First-principles data

Pd4CuAgSn2 (P4/nmm), at 4 GPa
functional: DFT-r2SCAN
calculated band gap E$_g$: 0.00 eV

hexagonal GaPt$_2$ (P6$_3$/mmc)
functional: DFT-HSE06
calculated band gap E$_g$: 0.00 eV

orthorhombic SnHfO$_4$ (Pmn2$_1$)
functional: DFT-PBEsol
calculated band gap E$_g$: 2.30 eV

triclinic C$_2$H$_4$FNS (P$\bar{1}$)
functional: HSE06+D3(BJ)
calculated band gap E$_g$: 3.86 eV